Simulation summary

SrPbSnF6 (Aem2)
functional: r²SCAN+rVV10
crystallographic density D$_{x}$: 6.07 g/cm3
energy above the convex hull of competing phases: 2 meV/atom
cohesion energy: 4.65 eV per atom